Computed values

r²SCAN gives a Zn atom (bonded to 3 O; to 4 O without the defect; 2.96 Å from the defect) at interstitial H (charge -1; as a hydroxyl; nearest metals Ga at 2.4 Å, Zn at 2.5 Å, Zn at 2.5 Å, Zn at 2.7 Å and Zn at 2.7 Å) in amorphous Ga-Zn oxide (Ga:Zn = 1:2) (remark: not checked against measurements; a learned potential made the glass; metals trap two of the electrons, and in HSE06 such forms are almost never as stable as charge +1; includes a lasting rearrangement of the glass; without the cell's charged background, about 0.2 eV higher per unit of positive charge; with the core hole its sign may differ) an initial-state chemical shift of the Zn 1s binding energy from its mean in the defect-free film of 0.94 eV and a Zn 1s binding energy shift in the initial-state approximation, relative to the same atom without the defect of 0.43 eV.

r²SCAN predicts that a Zn atom (bonded to 4 O; 3.75 Å from the defect) at interstitial H (charge +1; as a hydroxyl; nearest metals Zn at 2.3 Å, Zn at 2.3 Å, Zn at 2.4 Å, Zn at 2.6 Å and Zn at 2.9 Å) in amorphous Ga-Zn-O with Ga:Zn = 1:5 (remark: not checked against measurements; a learned potential made the glass; without the cell's charged background, about 0.2 eV higher per unit of positive charge; with the core hole its sign may differ) has an initial-state chemical shift of the Zn 1s binding energy from its mean in the defect-free film of 0.34 eV and a Zn 1s binding energy shift in the initial-state approximation, relative to the same atom without the defect of 0.04 eV.

r²SCAN predicts that a Zn atom (bonded to 4 O; 3.87 Å from the defect) at an O vacancy holding one H (charge +1; as H on metal; the missing O was bonded to 2 In, 1 Ga and 1 Zn; nearest metals Ga at 1.6 Å, Zn at 2.1 Å, In at 2.4 Å, In at 2.5 Å and Ga at 3.2 Å) in amorphous phase of In-Ga-Zn-O with 4:1:1 cation stoichiometry (remark: not checked against measurements; a learned potential made the glass; without the cell's charged background, about 0.2 eV higher per unit of positive charge; with the core hole its sign may differ) has an initial-state chemical shift of the Zn 1s binding energy from its mean in the defect-free film of 0.22 eV and a Zn 1s binding energy shift in the initial-state approximation, relative to the same atom without the defect of -0.01 eV.

r²SCAN gives a Zn atom (bonded to 3 O and 1 H; to 4 O without the defect; 1.78 Å from the defect) at an O vacancy holding one H (charge +1; as H on metal; the missing O was bonded to 4 Zn; nearest metals Zn at 1.9 Å, Zn at 2.0 Å, Zn at 2.0 Å, Zn at 2.6 Å and In at 3.0 Å) in amorphous In-Zn-O with In:Zn = 1:5 (remark: not checked against measurements; a learned potential made the glass; without the cell's charged background, about 0.2 eV higher per unit of positive charge; with the core hole its sign may differ) an initial-state chemical shift of the Zn 1s binding energy from its mean in the defect-free film of 0.77 eV and a Zn 1s binding energy shift in the initial-state approximation, relative to the same atom without the defect of 0.72 eV.

r²SCAN gives a Zn atom (bonded to 4 O; 2.10 Å from the defect) at an O vacancy (charge +2; the missing O was bonded to 2 In and 1 Zn; nearest metals Zn at 2.1 Å, In at 2.5 Å, In at 2.5 Å, Zn at 2.6 Å and In at 3.4 Å) in amorphous In-Zn-O with In:Zn = 5:1 (remark: not checked against measurements; a learned potential made the glass; without the cell's charged background, about 0.2 eV higher per unit of positive charge; with the core hole its sign may differ) an initial-state chemical shift of the Zn 1s binding energy from its mean in the defect-free film of 0.10 eV and a Zn 1s binding energy shift in the initial-state approximation, relative to the same atom without the defect of 0.18 eV.

r²SCAN gives a Zn atom (bonded to 4 O and 1 H; to 4 O without the defect; 1.96 Å from the defect) at an O vacancy holding one H (charge +1; as H on metal; the missing O was bonded to 2 In, 1 Ga and 1 Zn; nearest metals Ga at 1.9 Å, Zn at 2.1 Å, In at 2.3 Å, In at 2.7 Å and In at 3.2 Å) in amorphous phase of In-Ga-Zn-O with 3:2:1 cation stoichiometry (remark: not checked against measurements; a learned potential made the glass; without the cell's charged background, about 0.2 eV higher per unit of positive charge; with the core hole its sign may differ) an initial-state chemical shift of the Zn 1s binding energy from its mean in the defect-free film of 0.82 eV and a Zn 1s binding energy shift in the initial-state approximation, relative to the same atom without the defect of 0.68 eV.

r²SCAN predicts that a Zn atom (bonded to 4 O; 3.92 Å from the defect) at an O vacancy with two H 4.1 and 4.2 Å away (charge 0; as two H on metals; the missing O was bonded to 4 In; the metals nearest to the vacant site are In at 2.3 Å, In at 2.6 Å, In at 2.6 Å, In at 2.8 Å and Zn at 3.0 Å) in amorphous In-Zn oxide (In:Zn = 1:2) (remark: not checked against measurements; a learned potential made the glass; with the core hole its sign may differ) has an initial-state chemical shift of the Zn 1s binding energy from its mean in the defect-free film of 0.04 eV and a Zn 1s binding energy shift in the initial-state approximation, relative to the same atom without the defect of -0.22 eV.

r²SCAN predicts that a Zn atom (with a share of the trapped electrons; neighbours O at 1.99, 2.03 and 2.13 Å; nearest metal Zn at 2.63 Å; 1.54 Å from the defect) at an O vacancy (charge 0; the missing O was bonded to 1 Ga and 3 Zn; nearest metals Zn at 1.5 Å, Zn at 1.6 Å, Zn at 1.9 Å, Ga at 1.9 Å and Zn at 3.7 Å) in amorphous Ga-Zn-O with Ga:Zn = 1:1 (remark: not checked against measurements; a learned potential made the glass; with the core hole its sign may differ) has an initial-state chemical shift of the Zn 1s binding energy from its mean in the defect-free film of 1.21 eV and a Zn 1s binding energy shift in the initial-state approximation, relative to the same atom without the defect of 0.91 eV.

r²SCAN predicts that a Zn atom (bonded to 4 O; 3.55 Å from the defect) at an O vacancy holding one H (charge -1; as H on metal; the missing O was bonded to 1 In, 1 Ga and 1 Zn; nearest metals Ga at 1.8 Å, Zn at 2.1 Å, In at 2.6 Å, Zn at 3.0 Å and Ga at 3.2 Å) in amorphous phase of In-Ga-Zn-O with 1:2:1 cation stoichiometry (remark: not checked against measurements; a learned potential made the glass; it may ionize in a larger cell; metals trap two of the electrons, and in HSE06 such forms are almost never as stable as charge +1; without the cell's charged background, about 0.2 eV higher per unit of positive charge; with the core hole its sign may differ) has an initial-state chemical shift of the Zn 1s binding energy from its mean in the defect-free film of -0.24 eV and a Zn 1s binding energy shift in the initial-state approximation, relative to the same atom without the defect of -0.07 eV.

r²SCAN predicts that a Zn atom (with a share of the trapped electrons; neighbours O at 1.94, 2.10 and 2.41 Å; nearest metal Ga at 2.43 Å; 2.78 Å from the defect) at interstitial H (charge -1; as a hydroxyl; nearest metals In at 2.6 Å, Zn at 2.8 Å, In at 2.8 Å, In at 2.9 Å and In at 3.0 Å) in amorphous phase of In-Ga-Zn-O with 3:1:1 cation stoichiometry (remark: not checked against measurements; a learned potential made the glass; it may ionize in a larger cell; metals trap two of the electrons, and in HSE06 such forms are almost never as stable as charge +1; includes a lasting rearrangement of the glass; without the cell's charged background, about 0.2 eV higher per unit of positive charge; with the core hole its sign may differ) has an initial-state chemical shift of the Zn 1s binding energy from its mean in the defect-free film of 0.60 eV and a Zn 1s binding energy shift in the initial-state approximation, relative to the same atom without the defect of 0.35 eV.

r²SCAN gives a Zn atom (bonded to 4 O; 2.08 Å from the defect) at an O vacancy (charge 0; the missing O was bonded to 2 In and 2 Zn; nearest metals In at 1.7 Å, In at 2.0 Å, Zn at 2.1 Å, Zn at 2.5 Å and In at 3.6 Å) in amorphous In-Zn-O with In:Zn = 1:1 (remark: not checked against measurements; a learned potential made the glass; with the core hole its sign may differ) an initial-state chemical shift of the Zn 1s binding energy from its mean in the defect-free film of 0.73 eV and a Zn 1s binding energy shift in the initial-state approximation, relative to the same atom without the defect of 0.70 eV.

r²SCAN predicts that a Zn atom (bonded to 4 O; to 3 O without the defect; 3.81 Å from the defect) at an O vacancy (charge 0; the missing O was bonded to 2 Ga and 1 Zn; nearest metals Ga at 1.5 Å, Ga at 1.6 Å, Zn at 3.3 Å, Ga at 3.3 Å and Ga at 3.5 Å) in amorphous Ga-Zn-O with Ga:Zn = 2:1 (remark: not checked against measurements; a learned potential made the glass; with the core hole its sign may differ) has an initial-state chemical shift of the Zn 1s binding energy from its mean in the defect-free film of 0.05 eV and a Zn 1s binding energy shift in the initial-state approximation, relative to the same atom without the defect of -0.29 eV.